Simulation summary

crystal	case	theory	remark	¹⁷O quadrupole coupling constant (C_Q) [MHz]	asymmetry parameter η of the electric field gradient tensor
amorphous phase of InGaZnO₄ (3 K/ps quench)	O atom (bonded to 2 In, 1 Ga and 1 Zn at 1.89 to 2.43 Å), quenched structure 5, no defects	r²SCAN	such values missed their lab check; a learned potential made the glass	3.11	0.30